Computed values

Hf<sub>2</sub>CN (No. 51) | DFT-LDA | calculated band gap: 0.00 eV
Lu2In2S (R-3m), on the lattice of Sc2In2S | HSE06 hybrid DFT | calculated band gap: 0.00 eV